Simulation summary

| Formula | Symmetry | Functional | Result |
|---|---|---|---|
| HfZr2 | Pnma, no. 62 | DFT (r2SCAN) | density of states at the Fermi level with spin-orbit coupling 0.72 per eV per atom; binding energy per atom relative to free atoms (SOC included) 5.72 eV per atom |
| Ni2CoAl | I4/mmm, no. 139 | DFT (r2SCAN) | energy width ΔE of the hyperbolic window 0.00 eV; average interband ε₂ between 800 and 2500 nm 36 |
| C14H12F2N4O4 | Cc | r²SCAN+rVV10 shifted to the HSE06 gap | n (λ = 589 nm, E at 6° to c) 1.58; refractive index at 589 nm nearly normal to the bc plane 1.84; n (E ∥ b, λ = 589 nm) 1.84 |
| LaYS2F2 | P4mm, no. 99 | DFT (r2SCAN) | energy above the hull (EAH) 32 meV/atom; crystal binding energy relative to isolated atoms 5.99 eV per atom; ρ 5.16 g/cm3 |
| La2Al2I | P63/mmc, no. 194 | r²SCAN+rVV10 | unscreened Drude plasma energy 2.91 eV; minimum principal-axis bare plasma energy ħω_p,min 1.23 eV; first (lowest) plasmon energy 13.55 eV; −Re(ε)/Im(ε) at a wavelength of 633 nm 0.01; solar absorptivity of the opaque material 53 %; T_vis of a 10 nm film 38 % |
| Ti3Pd2Zn2 | R-3m, no. 166 | DFT (r2SCAN) | principal EFG component Vzz at the Pd site -1.00 ×10²¹ V/m²; Pd quadrupolar asymmetry parameter ηQ 0.20; Pd NQCC (absolute value) 15.9 MHz; highest nuclear quadrupole resonance frequency of palladium 4.73 MHz; principal EFG component Vzz at the Zn site 2.37 ×10²¹ V/m²; Zn quadrupolar asymmetry parameter ηQ 0.01 |
| Na8ZrSi6O18 | R-3m | DFT (r2SCAN) | Si–O nearest-neighbor distance 1.58 angstrom; Zr–O nearest-neighbor distance 2.09 angstrom; Na–O nearest-neighbor distance 2.25 angstrom |
| Y2NiCu2 | C2/m, no. 12 | DFT (r2SCAN) | interband ε2 at 3 eV 9.8; interband ε2 at 5 eV 5.5 |
| Tl4Pa3NpO12 | Im-3m, no. 229 | DFT (r2SCAN) | largest spin magnetic moment in an atom-centered sphere 1.83 μB |
| NaLa(SeO4)2 | P-1 | DFT (r2SCAN) | enthalpy of formation -1.69 eV per atom |
| LiAgBr3 | Cc, no. 9 | r²SCAN+rVV10 | average net Bader charge per Li atom 0.91 e; average net Bader charge per Ag atom 0.66 e; average net Bader charge per Br atom -0.52 e |
| Mg2Pd3Pt4 | C2/m, no. 12 | DFT (r2SCAN) | intensity reflection coefficient at 450 nm 61 %; intensity reflection coefficient at 550 nm 64 %; intensity reflection coefficient at 633 nm 66 %; intensity reflection coefficient at 650 nm 66 % |